First-principles data

r2SCAN + one-dimensional multiphonon theory with HSE06 coupling gives the gold-gallium pair (Au_Si–Ga_Si) in diamond cubic Si [Fd-3m] (net spin 1 μB at charge -1 and 0 μB at charge -2) (remark: one charge would lose its carrier to a band; from an extrapolated curve; such values missed their lab check badly, and real capture can be far faster) a direct multiphonon electron capture cross-section at 300 K, charge state -1 of 2.5e-20 cm². DD-r2SCAN + one-dimensional multiphonon theory with HSE06 coupling gives sulfur-site chlorine in 2H-MoS2 [P63/mmc] (net spin 0 μB at charge +1 and 1 μB at charge 0) (remark: other routes probably dominate; such values missed their lab check badly, and real capture can be far faster) a direct nonradiative multiphonon hole capture cross section at T = 300 K, initial charge state 0 of 3.6e-20 cm². r2SCAN + one-dimensional multiphonon theory with HSE06 coupling predicts that the arsenic-fluorine pair (As_N–F_N) in wurtzite GaN [P63mc] (net spin 1 μB at charge +1 and 0 μB at charge 0) (remark: one charge is never the lowest (negative U); from an extrapolated curve; such values missed their lab check badly, and real capture can be far faster) has a direct nonradiative multiphonon hole capture cross section at T = 300 K, initial charge state 0 of 3.4e-16 cm². r2SCAN + one-dimensional multiphonon theory with HSE06 coupling predicts that magnesium-site rhodium in rock-salt MgO (net spin 1 μB at charge 0 and 2 μB at charge -1) (remark: depends on where the coupling is taken; such values missed their lab check badly, and real capture can be far faster) has a direct multiphonon electron capture cross-section at 300 K, charge state 0 of 6e-19 cm². HSE06 + one-dimensional multiphonon theory predicts that silicon-site iron in 4H-SiC (on the hexagonal site of Si, net spin 5 μB at charge -1 and 4 μB at charge -2) (remark: such values missed their lab check badly, and real capture can be far faster) has a direct multiphonon electron capture cross-section at 300 K, charge state -1 of 9.3e-19 cm², a direct multiphonon electron capture cross-section at 150 K, charge state -1 of 2.7e-19 cm², a direct multiphonon electron capture cross-section at 450 K, charge state -1 of 1.5e-18 cm², an electron capture coefficient Cn at 300 K by direct multiphonon capture, initial charge state -1 of 1.8e-11 cm³/s and an Ea of the electron capture cross section around 300 K, defect initially in charge state -1 of 0.04 eV. HSE06 + one-dimensional multiphonon theory predicts that interstitial Ta in β-Si3N4 [P63/m] (net spin 0 μB at charge -1 and 1 μB at charge -2, in a metastable form at charge -1) (remark: one charge is never the lowest (negative U); a lower electronic state was found; the same atoms are lower as another defect; other routes probably dominate; depends on where the coupling is taken; such values missed their lab check badly, and real capture can be far faster) has a direct multiphonon electron capture cross-section at 300 K, charge state -1 of 1.1e-21 cm², a direct multiphonon electron capture cross-section at 150 K, charge state -1 of 8.8e-23 cm², a direct multiphonon electron capture cross-section at 450 K, charge state -1 of 5.9e-21 cm², an electron capture coefficient Cn at 300 K by direct multiphonon capture, initial charge state -1 of 1.5e-14 cm³/s and an Ea of the electron capture cross section around 300 K, defect initially in charge state -1 of 0.10 eV. HSE06 + one-dimensional multiphonon theory gives indium-site rhodium in c-In2O3 (on the In site with 6 O neighbours at a mean 2.18 Å, net spin 2 μB at charge +2 and 1 μB at charge +1) (remark: the carrier changes its orbital on the way; from an extrapolated curve; other routes probably dominate; such values missed their lab check badly, and real capture can be far faster) a direct multiphonon electron capture cross-section at 300 K, charge state +2 of 4.8e-20 cm², a direct multiphonon electron capture cross-section at 150 K, charge state +2 of 7.9e-21 cm², a direct multiphonon electron capture cross-section at 450 K, charge state +2 of 2.8e-19 cm², an electron capture coefficient Cn at 300 K by direct multiphonon capture, initial charge state +2 of 1.2e-12 cm³/s and an Ea of the electron capture cross section around 300 K, defect initially in charge state +2 of 0.10 eV. HISS + one-dimensional multiphonon theory with HSE06 coupling gives the nitrogen-silicon pair (N_O–Si_Ga) in InGaZnO4 (indium gallium zinc oxide) [P2/m] (with its cations ordered, on the O site with 2 Ga + 2 Zn neighbours at a mean 2.03 Å, net spin 1 μB at charge +1 and 0 μB at charge 0) (remark: such values missed their lab check badly, and real capture can be far faster) a direct multiphonon electron capture cross-section at 300 K, charge state +1 of 3.3e-15 cm² and a direct nonradiative multiphonon hole capture cross section at T = 300 K, initial charge state 0 of 2.3e-16 cm². r2SCAN + one-dimensional multiphonon theory with HSE06 coupling gives the beryllium-vacancy pair (Be_Ga–Va_Ga) in zinc-blende GaAs (net spin 2 μB at charge -2 and 1 μB at charge -3) (remark: the pair isn't bound at some charges; from an extrapolated curve; other routes probably dominate; such values missed their lab check badly, and real capture can be far faster) a direct nonradiative multiphonon hole capture cross section at T = 300 K, initial charge state -3 of 8.1e-21 cm². DD-r2SCAN + one-dimensional multiphonon theory with HSE06 coupling predicts that hafnium-site indium in ferroelectric orthorhombic HfO2 (net spin 1 μB at charge -2 and 0 μB at charge -3) (remark: one charge is never the lowest (negative U); the same atoms are lower as another defect; such values missed their lab check badly, and real capture can be far faster) has a direct multiphonon electron capture cross-section at 300 K, charge state -2 of 1.7e-18 cm². HSE06 + one-dimensional multiphonon theory gives a vacant strontium site in antiferrodistortive TiSrO3 (net spin 1 μB at charge -1 and 0 μB at charge -2) (remark: one charge is never the lowest (negative U); depends on the cell's size; may include a distortion of the host itself; such values missed their lab check badly, and real capture can be far faster) a direct multiphonon electron capture cross-section at 300 K, charge state -1 of 1.3e-22 cm², a direct multiphonon electron capture cross-section at 150 K, charge state -1 of 8.2e-24 cm², a direct multiphonon electron capture cross-section at 450 K, charge state -1 of 1.3e-21 cm², an electron capture coefficient Cn at 300 K by direct multiphonon capture, initial charge state -1 of 1.5e-15 cm³/s and an Ea of the electron capture cross section around 300 K, defect initially in charge state -1 of 0.13 eV. DD-r2SCAN + one-dimensional multiphonon theory with HSE06 coupling predicts that the gallium-vacancy pair (Ga_Zn–Va_Zn) in wurtzite ZnO (net spin 2 μB at charge +1 and 1 μB at charge 0) (remark: the carrier changes its orbital on the way; from an extrapolated curve; near or past the s-wave limit, so it only shows fast capture; such values missed their lab check badly, and real capture can be far faster) has a direct nonradiative multiphonon hole capture cross section at T = 300 K, initial charge state 0 of 2.9e-14 cm².